Computed values

Q: What does hybrid DFT (HSE06) give for Ba2TlNbO6 [C2/m]?
A: The d_min(Tl–any atom) is 2.237 Å.